Simulation summary

formula, system, functional, remark, result
"near-interface V_O, amorphous Al2O3 on 1L WSe2", "at a depth of 1.7 Å in amorphous Al2O3 from interface 1, 3-fold coordinated by Al", r²SCAN+rVV10, one site in one model; a metastable level in HSE06; not converged with the cell's size; a lower structure may be missing; the same calculation in HSE06 missed its lab check, defect level (+2/+1) above the valence band edge of monolayer WSe2 0.01 eV
V_N defect in the vicinity of the interface between hBN and the WSe2 monolayer, 1.9 Å into the h-BN from interface 1, HSE06+D3(BJ), one site in one model; includes a wider rearrangement of the stack; this method missed its lab check, defect level (+1/0) above the valence band edge of monolayer WSe2 1.67 eV